Compound; System; Theory; Remark; Result
reaction Rh(acac)(CO)2* + O* → Rh(acac)(CO)* + CO2* on Rh(100); acac: acetylacetonate; optB88-vdW//rev-vdW-DF2; this method puts whole depositions too far uphill; reaction energy E_rxn, non-interacting separate adsorbates 0.63 eV
the aqueous cleavage of the Si-N bond of Si(NH2)2(OH)-NHSiH3 (a cluster model of silicon nitride) by water; 4 further explicit waters, in pure water, associative path; LC-ωPBE-D3(BJ)/SMD//B3LYP-D4; this method missed its lab check; "relative Gibbs energy of intermediate 3 (adduct, 25 °C, separated reactants = 0) 25.1 kJ/mol; Gibbs free energy of the fourth intermediate (adduct) relative to the separated reactants at 25 °C 14.2 kJ/mol; free energy of TS5 (Si-N bond breaking) at 25 °C with respect to the separated reactants 23.5 kJ/mol; relative free energy of the product complex (PC) at 25 °C, with the sum of the isolated reactants set to zero -45.2 kJ/mol"